We ran r2SCAN meta-GGA on Ti₃SiN₂ (space group P6₃/mmc) and found that its real part of the dielectric function at 633 nm is -13 and its ε″(633 nm) is 20.
We ran r2SCAN meta-GGA on CaCePt2As2 (space group P-3m1) and found that its real part of the dielectric function at 633 nm is 0.77 and its ε″(633 nm) is 13.
When LiAcPt2In (space group I-4m2) is calculated with r2SCAN meta-GGA, the real part of the dielectric function at 633 nm is -4.5 and the ε″(633 nm) is 10.
When Ti₄Ni₂Al₅ (space group P2/m) is calculated with r2SCAN meta-GGA, the real part of the dielectric function at 633 nm is -1.6 and the ε″(633 nm) is 25.
When LaNi₃In₆ (space group Pmmn) is calculated with r2SCAN meta-GGA, the real part of the dielectric function at 633 nm is -0.17 and the ε″(633 nm) is 20.
When Ti₂NbGa (space group Cmcm) is calculated with r2SCAN meta-GGA, the real part of the dielectric function at 633 nm is 2.5 and the ε″(633 nm) is 23.
When Sc₄PdZnGa₂ (space group R3̄m) is calculated with r2SCAN meta-GGA, the real part of the dielectric function at 633 nm is 1.8 and the ε″(633 nm) is 17.
When Pd2PtCu3 (space group Cmmm) is calculated with r2SCAN meta-GGA, the real part of the dielectric function at 633 nm is -9.1 and the ε″(633 nm) is 16.
We ran r2SCAN meta-GGA on AgAl3 (space group Pmmn) and found that its real part of the dielectric function at 633 nm is -37 and its ε″(633 nm) is 36.
We ran r2SCAN meta-GGA on Pt₂Ge (space group P4/nmm) and found that its real part of the dielectric function at 633 nm is -2.6 and its ε″(633 nm) is 20.
We ran r2SCAN meta-GGA on VCuAl₂ (space group P4/mmm) and found that its real part of the dielectric function at 633 nm is 6.6 and its ε″(633 nm) is 18.
We ran r2SCAN meta-GGA on Zr5ZnSn3 (space group P63/mcm) and found that its real part of the dielectric function at 633 nm is 5.5 and its ε″(633 nm) is 17.
We ran r2SCAN meta-GGA on Ag₂Au₈In (space group C2/m) and found that its real part of the dielectric function at 633 nm is -16 and its ε″(633 nm) is 6.4.
We ran r2SCAN meta-GGA on TiPH (space group P6̄m2) and found that its real part of the dielectric function at 633 nm is 5.6 and its ε″(633 nm) is 30.
We ran r2SCAN meta-GGA on CaAg₄As₂ (space group R3̄m) and found that its real part of the dielectric function at 633 nm is 13 and its ε″(633 nm) is 21.
When LaRhBi (space group Pnma) is calculated with r2SCAN meta-GGA, the real part of the dielectric function at 633 nm is 8.2 and the ε″(633 nm) is 13.
When BaMg4In2 (space group P42/mnm) is calculated with r2SCAN meta-GGA, the real part of the dielectric function at 633 nm is -12 and the ε″(633 nm) is 22.
We ran r2SCAN meta-GGA on Zr₆GeTe₂ (space group P6̄2m) and found that its real part of the dielectric function at 633 nm is -5.5 and its ε″(633 nm) is 31.
When Ti₄AuSnC₂ (space group P6̄m2) is calculated with r2SCAN meta-GGA, the real part of the dielectric function at 633 nm is 6.2 and the ε″(633 nm) is 20.
When HfTaSe4 (space group C2/m) is calculated with r2SCAN+rVV10, the real part of the dielectric function at 633 nm is 3.1 and the ε″(633 nm) is 11.
When Sc4RuCu2 (space group R-3m) is calculated with r2SCAN meta-GGA, the real part of the dielectric function at 633 nm is 1.3 and the ε″(633 nm) is 15.
We ran r2SCAN meta-GGA on MgZr₂Cu₆ (space group P6/mmm) and found that its real part of the dielectric function at 633 nm is -10 and its ε″(633 nm) is 15.
We ran r2SCAN meta-GGA on TiNbB3 (space group Cmcm) and found that its real part of the dielectric function at 633 nm is 3.3 and its ε″(633 nm) is 21.
When Sc₂Zn₃Al (space group P6₃/mmc) is calculated with r2SCAN meta-GGA, the real part of the dielectric function at 633 nm is -4.7 and the ε″(633 nm) is 17.